DFT results

compound & case & functional & remark & segregation energy from a substitutional site in bulk WSi2 (negative if bound) [eV] \\
\hline
C11b WSi2 with Mg substituted on Si sites at the (112)[1-10] symmetric tilt grain boundary & Si substitutional site, 2.8 Å off the boundary plane, 1 solute/0.82 nm² & DFT (r2SCAN) & not checked against measurements & -0.30 \\